Simulation summary

* tetragonal Sn6Ru4Y [I-42m, #121]: LDA DOS within ~0.4 eV of EF 0.588 states/eV per atom
* hexagonal RuNbZrC [P-6m2, #187]: PBEsol calculated energy gap 0.00 eV
* tetragonal FeMnBaAs2 [I-4m2, #119], (100) facet, 3.9 Å film: r²SCAN (remark: doubtful) net spin moment 1.39 μB/atom
* hexagonal Ir3ScB2 [P6/mmm, #191], magnesium substitutional on scandium (MgSc), 25% Mg: r²SCAN+SOC (remark: doubtful: the cells may differ in a second way, such as a distortion that only some of them made, so their differences needn't come from the stated change) DOS within ~0.4 eV of EF 0.262 states/eV per atom
* CoPbO6At [P312], neutral H interstitial, 27-atom cell: r²SCAN largest displacement of a host atom 0.042 Å
* In6AlAs5Sb2 [P1], neutral In interstitial, 28-atom cell, from the pure elements: r²SCAN (remark: doubtful) defect formation energy 2.77 eV
* RuIrCu3Al5 [Cm]: r²SCAN theoretical density 7.285 g cm⁻³, average nearest-neighbor distance 2.483 Å, lattice constant a 11.71 Å, b 4.076 Å, unit cell dimension c 7.062 Å, interaxial angle β in the conventional cell 123.2 degrees
* monoclinic V3S4 (trivanadium tetrasulfide) [C2/m, #12]: r²SCAN DOS within ~0.4 eV of EF 0.382 states/eV per atom, spin polarization near EF 31.77 %, maximum spin magnetic moment on a single atom 1.944 Bohr magnetons